Computed values

Compound; Symmetry; Case; Method; Work function [eV]; experiment
dicobalt silicide; I4/mcm; (101)-oriented surface; r²SCAN; 4.60; -
Mn4Rh3Pt; P4/mmm; (101) surface; r²SCAN; 4.27; -
GdFe3B2; P6/mmm; (10-11) surface; r²SCAN; 3.73; -
BeFe4V2Si; R-3m; (11-23)-oriented surface, treated as non-magnetic; r²SCAN; 4.38; -
elemental antimony; Cmce; (010)-oriented surface; r²SCAN+D4; 4.15; Sb (rhombohedral, R-3m): work function = 4.6 eV
CoZr3; Cmcm; (010)-oriented surface; r²SCAN; 3.79; -
Ca5P3; Cmcm; (010)-oriented surface; r²SCAN+rVV10; 2.91; -
YAl2Si2; P-3m1; (0001) surface; r²SCAN; 4.20; -
Zr3O; R-3c; (11-20)-oriented surface; r²SCAN; 3.63; -
LaCo4Ru; Cmmm; (011) surface; r²SCAN; 3.48; -
B20 cobalt monosilicide; -; (201)-oriented surface, treated as non-magnetic; PBEsol; 4.88; CoSi (P213): work function = 4.87 eV (polycrystal)
CsCl-type GaRu; -; (210)-oriented surface; r²SCAN; 4.42; -
W4HfC5; R-3m; (01-12)-oriented surface; r²SCAN; 4.23; -
dhcp iron(I) hydride; P6_3/mmc; (10-12)-oriented surface; r²SCAN; 4.31; -
Sc2MnCo3; P63/mmc; (10-10) surface; r²SCAN+rVV10; 3.43; -
Co6PdPt; P4/mmm; (102) surface; r²SCAN; 4.65; -
Mn2Pd2Al; I4/mmm; (105) surface; r²SCAN; 4.42; -
NaCl-type chromium(II) telluride; -; (110)-oriented surface; r²SCAN; 4.28; -
AlBeRh2; P4/mmm; (110)-oriented surface; r²SCAN; 4.78; -
Ir2Co2LaB4; P-4; (110)-oriented surface; r²SCAN; 2.44; -
CoFe2Mn2; R-3m; (11-23)-oriented surface; r²SCAN; 3.88; -
Sc2YbS4; Pnma; (203)-oriented surface; r²SCAN; 4.53; -
In3Pt; Immm; (031)-oriented surface; r²SCAN; 3.89; -
Ni9Ge; P4/m; (121)-oriented surface; PBEsol; 5.17; -
Ni3Ba6O11; Immm; (001)-oriented surface; r²SCAN; 2.77; -
CoMo; P4/mmm; (101)-oriented surface; r²SCAN; 4.89; -
CrIrO5; C2; (201) surface; r²SCAN; 6.93; -
Pd2Co3V; C2/m; (001)-oriented surface; PBEsol; 4.96; -
Fe13Si2; P-1; (113)-oriented surface; r²SCAN; 4.73; -
Hf2IrCu; Fm-3m; (331) surface; r²SCAN; 3.77; -
RhY2Sb; Pnma; (102)-oriented surface; r²SCAN; 3.24; -
Al2RhFe; P4/mmm; (110)-oriented surface; r²SCAN; 4.72; -